With r²SCAN, we obtain for Sc6GeS4 (space group C2/m, no. 12) a volume of 19.4 Å³/atom.

With HSE06, we obtain for Pb2Tb2O7 (space group Fd-3m, no. 227) (remark: 4f levels left out) a calculated band gap of 2.29 eV.